First-principles data

Crystal	Symmetry	System	experiment	Functional	Result
HfTi3P2	I4mm, tetragonal	-	-	hybrid DFT (HSE06)	electronic DOS in a window of about ±0.2 eV centered on the Fermi energy 0.381 states/eV per atom; G_H 89.30 GPa; E_Hill 227.5 GPa; second-order elastic constant C11 247.3 GPa; second-order elastic constant C12 142.3 GPa; second-order elastic constant C13 97.52 GPa
AuSnSb	P3m1	-	-	DFT (r2SCAN)	electronic DOS in a window of about ±0.2 eV centered on the Fermi energy 0.428 states/eV per atom; mean magnitude of the group velocity on the Fermi surface 11.49 10⁵ m/s
MoAlB4	P6/mmm, hexagonal	ε_[1-100] = -0.8%, uniaxial	-	DFT (PBEsol)	electronic DOS in a window of about ±0.2 eV centered on the Fermi energy 0.376 states/eV per atom; energy relative to the unstrained structure 0.933 meV/atom; stress along the uniaxial loading direction (positive for tension) -4.397 GPa
LaCoAl5	P4/mmm, tetragonal	3 GPa	-	r²SCAN+rVV10	electronic DOS in a window of about ±0.2 eV centered on the Fermi energy 0.250 states/eV per atom
BaZn2Sn	R-3m, rhombohedral	-	-	rev-vdW-DF2	electronic DOS in a window of about ±0.2 eV centered on the Fermi energy 0.672 states/eV per atom; mean magnitude of the group velocity on the Fermi surface 4.899 10⁵ m/s
Sn2Si7C	R3m, rhombohedral	-1.5% (0001) biaxial strain	-	r²SCAN+SOC	electronic DOS in a window of about ±0.2 eV centered on the Fermi energy 0.105 states/eV per atom
NiAs-type ScTe	-	+1% (11-20) biaxial strain	-	DFT (PBEsol)	electronic DOS in a window of about ±0.2 eV centered on the Fermi energy 0.821 states/eV per atom; mean magnitude of the group velocity on the Fermi surface 3.089 10⁵ m/s; energy relative to the unstrained structure 1.992 meV/atom; direction-averaged in-plane stress σ_ip (positive for tension) 1.207 GPa
MgTiPtPd	F-43m, cubic	-	-	HSE12s	electronic DOS in a window of about ±0.2 eV centered on the Fermi energy 0.538 states/eV per atom; mean magnitude of the group velocity on the Fermi surface 5.388 10⁵ m/s
Mn2As	P4/nmm, tetragonal	ε_[100] = +2%, uniaxial	unstrained Mn2As (Cu2Sb (C38) type, P4/nmm): ordered moment = 3.5 μB (for Mn, 298 K, B site, neutron diffraction)	hybrid DFT (HSE06)	electronic DOS in a window of about ±0.2 eV centered on the Fermi energy 0.195 states/eV per atom; spin polarisation near the Fermi level -17.50 %; highest spin magnetic moment among all atomic sites 4.452 Bohr magnetons; energy relative to the unstrained structure 2.366 meV/atom; stress along the uniaxial loading direction (positive for tension) 2.054 GPa
ZrTiV2Si2	P4mm, tetragonal	-	-	revTPSS	electronic DOS in a window of about ±0.2 eV centered on the Fermi energy 0.503 states/eV per atom
Hf2WTiSi4	Pmm2, orthorhombic	using the Nb2WTiSi4 cell parameters	-	DFT (PBEsol)	electronic DOS in a window of about ±0.2 eV centered on the Fermi energy 0.617 states/eV per atom
VRuPtPd	Pmmm	-	-	hybrid DFT (HSE06)	electronic DOS in a window of about ±0.2 eV centered on the Fermi energy 0.643 states/eV per atom; mean magnitude of the group velocity on the Fermi surface 4.140 10⁵ m/s
Ti4AgAl3	I4/mmm, tetragonal	using the Sc4AgAl3 cell parameters	-	hybrid DFT (HSE06)	electronic DOS in a window of about ±0.2 eV centered on the Fermi energy 0.647 states/eV per atom
NiAu2In	P4/mmm, tetragonal	-	-	r²SCAN+rVV10	electronic DOS in a window of about ±0.2 eV centered on the Fermi energy 0.527 states/eV per atom; mean magnitude of the group velocity on the Fermi surface 6.311 10⁵ m/s
Pd3Cu2Ge	Cmmm	-	-	DFT-LDA	electronic DOS in a window of about ±0.2 eV centered on the Fermi energy 0.277 states/eV per atom
HfNb2Mo	Immm, orthorhombic	-	-	AM05	electronic DOS in a window of about ±0.2 eV centered on the Fermi energy 1.111 states/eV per atom; mean magnitude of the group velocity on the Fermi surface 4.180 10⁵ m/s
TaNbMo2P4	Amm2, orthorhombic	-	-	DFT-LDA	electronic DOS in a window of about ±0.2 eV centered on the Fermi energy 0.464 states/eV per atom
HfSi2	P6_222, hexagonal	using the VSi2 cell parameters	-	AM05	electronic DOS in a window of about ±0.2 eV centered on the Fermi energy 0.342 states/eV per atom
AuPdIn	C2/m	-	-	DFT (r2SCAN)	electronic DOS in a window of about ±0.2 eV centered on the Fermi energy 0.354 states/eV per atom; ħω_p (directional average) 7.458 eV; orientation-averaged ρλ product 9.284 10⁻¹⁶ Ω m²
LaYInAl	F-43m, cubic	-	-	DFT (PBEsol)	electronic DOS in a window of about ±0.2 eV centered on the Fermi energy 0.468 states/eV per atom; mean magnitude of the group velocity on the Fermi surface 4.601 10⁵ m/s; G_H 29.23 GPa; E_Hill 75.42 GPa; second-order elastic constant C11 75.20 GPa; second-order elastic constant C12 52.18 GPa
Pt2Co3	R-3m	-	-	PBEsol+SOC	electronic DOS in a window of about ±0.2 eV centered on the Fermi energy 1.015 states/eV per atom; highest spin magnetic moment among all atomic sites 1.827 Bohr magnetons; maximum absolute local orbital moment 0.091 Bohr magnetons
Ga2NSb	Pmc2_1, orthorhombic	ε_[100] = +1.2%, uniaxial	-	DFT (r2SCAN)	electronic DOS in a window of about ±0.2 eV centered on the Fermi energy 0.160 states/eV per atom; energy relative to the unstrained structure 0.820 meV/atom; stress along the uniaxial loading direction (positive for tension) 1.162 GPa
HfTiIn	P4/nmm	-	-	rev-vdW-DF2	electronic DOS in a window of about ±0.2 eV centered on the Fermi energy 0.960 states/eV per atom
Ga2TeSe	R-3m, rhombohedral	[11-20], [1-100] shear strain component = +3%	-	hybrid DFT (HSE06)	electronic DOS in a window of about ±0.2 eV centered on the Fermi energy 0.385 states/eV per atom; mean magnitude of the group velocity on the Fermi surface 9.887 10⁵ m/s; energy relative to the unstrained structure 1.496 meV/atom; shear stress 0.633 GPa